| formula | space group | system | method | remark | result | measured |
|---|---|---|---|---|---|---|
| Sn2SSe (100) surface | Pmn21 | slab thickness = 6.2 Å | HSE06 | - | electron affinity 4.25 eV | - |
| Ga3AlAs4 | Amm2 | point defect Be_Al, 1 out of 4 | MACE-MPA-0 (machine-learned potential) | - | substitution energy E_sub 0.64 eV | - |
| VAuZn2 (110) surface | P4/mmm | slab thickness = 7.7 Å | PBEsol | - | D(E) averaged from about 0.2 eV below to about 0.2 eV above E_F 0.539 states/eV per atom | - |
| BaSrTiSnO6 | Pmm2 | - | MACE-MPA-0 (machine-learned potential) | - | cell volume per atom 13.6 Å³ per atom | - |
| bcc Ta (110) surface | - | slab thickness = 18.8 Å | EAM (force field) | - | surface energy γ 1.97 J/m^2 | Ta (Im-3m): mean surface energy 2.5 J/m² (solid at melting point) |
| B1 MgO (110) surface | - | slab thickness = 9.0 Å | PBE0@PBE | - | electron affinity 2.07 eV | MgO (Fm-3m): electron affinity 0.85 eV |
| InGa3P4 | Cm | - | PBE | - | electron effective mass 0.11 mₑ | - |
| BaSr3Mn4O12 | P-6m2 | - | PBE | not the ground state | cell volume per atom 12.4 Å³ per atom | - |